Calculated properties

Within r²SCAN, Zr on La's site next to interstitial O in hexagonal La2O3 in P-3m1 (charge -1, C3 but nearly C3v symmetry) is found to have a bond length O-Zr (at the defect) of 1.930 Å and a net spin moment of 0 μB. Within r2SCAN+rVV10, a surface O atom (bonded to Zr, and to Zr of the adsorbate; 0.3 Å above the adsorbate-free surface's top heavy atom) beside the adsorbed product of the step (O)2Zr(C5H5)(NMe2)* + H2O → (O)2Zr(C5H5)(OH)* + HNMe2 (earlier: ZrCp(NMe2)3 binds at O-H and loses NMe2 as HNMe2, then the grafted group loses NMe2 as HNMe2 to another O-H) on hydroxylated m-ZrO2(-111) slab with 4.5 bridge-bonded OH per nm² of surface (θ = 0.75 nm⁻²) (remark: the product may have lower forms) is found to have a bond length O-Zr of 2.03 Å and a bond length O-Zr (to the adsorbate) of 1.92 Å.